europium platinum copper silicide (Eu<sub>2</sub>Pt<sub>3</sub>CuSi<sub>4</sub>) (P-4m2)
functional: r2SCAN
N(E<sub>F</sub>) with SOC: 0.80 per eV per atom